Calculated properties

According to r2SCAN + SOC, PbZn(SO4)2 in No. 148 has a valence-band spin-splitting energy of 0.00 meV, a spin-splitting coefficient α_VB of 0.00 eV Å, a spin-orbit-induced spin splitting in the conduction band of 0.00 meV and a k-linear conduction-band spin-splitting coefficient of 0.00 eV Å.
At the r2SCAN + SOC level, Ca2GeP2 in P21/c shows a valence-band spin-splitting energy of 0.00 meV, a spin-splitting coefficient α_VB of 0.00 eV Å, a spin-orbit-induced spin splitting in the conduction band of 0.00 meV and a k-linear conduction-band spin-splitting coefficient of 0.00 eV Å.
At the r2SCAN + SOC level, CsMg4SbAs2 in No. 123 shows a valence-band spin-splitting energy of 0.00 meV, a spin-splitting coefficient α_VB of 0.00 eV Å, a spin-orbit-induced spin splitting in the conduction band of 0.00 meV and a k-linear conduction-band spin-splitting coefficient of 0.00 eV Å.
According to r2SCAN + SOC, Li3RaAs2 in No. 12 has a valence-band spin-splitting energy of 0.00 meV, a spin-splitting coefficient α_VB of 0.00 eV Å, a spin-orbit-induced spin splitting in the conduction band of 0.00 meV and a k-linear conduction-band spin-splitting coefficient of 0.00 eV Å.
According to r2SCAN + SOC, Ca2AlTiSi2O9F in No. 1 has a valence-band spin-splitting energy of 0.00 meV and a spin-orbit-induced spin splitting in the conduction band of 0.00 meV.
According to r2SCAN + SOC, K2TlRhCl6 in No. 148 has a valence-band spin-splitting energy of 0.00 meV, a spin-splitting coefficient α_VB of 0.00 eV Å, a spin-orbit-induced spin splitting in the conduction band of 0.00 meV and a k-linear conduction-band spin-splitting coefficient of 0.00 eV Å.
At the r2SCAN + SOC level, Na4AgBr5 in No. 71 shows a valence-band spin-splitting energy of 0.00 meV, a spin-splitting coefficient α_VB of 0.00 eV Å, a spin-orbit-induced spin splitting in the conduction band of 0.00 meV and a k-linear conduction-band spin-splitting coefficient of 0.00 eV Å.
According to r2SCAN + SOC, lithium metathiogermanate in No. 36 has a valence-band spin-splitting energy of 0.00 meV, a spin-splitting coefficient α_VB of 0.07 eV Å and a spin-orbit-induced spin splitting in the conduction band of 5 meV.
At the r2SCAN + SOC level, NaMg2CoH8 in No. 164 shows a valence-band spin-splitting energy of 0.00 meV, a spin-splitting coefficient α_VB of 0.00 eV Å, a spin-orbit-induced spin splitting in the conduction band of 0.00 meV and a k-linear conduction-band spin-splitting coefficient of 0.00 eV Å.
At the r2SCAN + SOC level, Rb2AgLuCl6 in No. 225 shows a valence-band spin-splitting energy of 0.00 meV, a spin-splitting coefficient α_VB of 0.00 eV Å, a spin-orbit-induced spin splitting in the conduction band of 0.00 meV and a k-linear conduction-band spin-splitting coefficient of 0.00 eV Å.
According to r2SCAN + SOC, PbHf3O8 in P2 has a valence-band spin-splitting energy of 7 meV, a spin-orbit-induced spin splitting in the conduction band of 0.00 meV and a k-linear conduction-band spin-splitting coefficient of 0.07 eV Å.
At the r2SCAN + SOC level, La2TiS5 in No. 62 shows a valence-band spin-splitting energy of 0.00 meV, a spin-splitting coefficient α_VB of 0.00 eV Å, a spin-orbit-induced spin splitting in the conduction band of 0.00 meV and a k-linear conduction-band spin-splitting coefficient of 0.00 eV Å.
At the r2SCAN + SOC level, lead bromochloride in No. 62 shows a valence-band spin-splitting energy of 0.00 meV, a spin-splitting coefficient α_VB of 0.00 eV Å, a spin-orbit-induced spin splitting in the conduction band of 0.00 meV and a k-linear conduction-band spin-splitting coefficient of 0.00 eV Å.
According to r2SCAN + SOC, Fr2RbScF6 in Fm-3m has a valence-band spin-splitting energy of 0.00 meV, a spin-splitting coefficient α_VB of 0.00 eV Å, a spin-orbit-induced spin splitting in the conduction band of 0.00 meV and a k-linear conduction-band spin-splitting coefficient of 0.00 eV Å.
According to r2SCAN + SOC, MgIn2F4 in No. 15 has a valence-band spin-splitting energy of 0.00 meV, a spin-splitting coefficient α_VB of 0.00 eV Å, a spin-orbit-induced spin splitting in the conduction band of 0.00 meV and a k-linear conduction-band spin-splitting coefficient of 0.00 eV Å.
According to r2SCAN + SOC, CdAlNpO6 in No. 163 has a valence-band spin-splitting energy of 0.00 meV, a spin-splitting coefficient α_VB of 0.00 eV Å, a spin-orbit-induced spin splitting in the conduction band of 0.00 meV and a k-linear conduction-band spin-splitting coefficient of 0.00 eV Å.